MnGe7As8Te20 (space group P1) / hybrid DFT (HSE06) / computed band gap E_g 0.66 eV